Within PBEsol on r2SCAN geometries, one impact of a neutral 50 eV Ar atom on H/Si(100)-(2×1) (two H per dimer, one on each atom) (incident at 55° from the normal, on a line that passes 1.07 Å from H 1.4 Å above the top and 1.85 Å from Si at the top, slab at 0 K, at the moment of the greatest force on the projectile) (remark: not checked against measurements; one trajectory, not a mean) is found to have a potential energy referenced to the undisturbed surface and a distant projectile of 19.24 eV.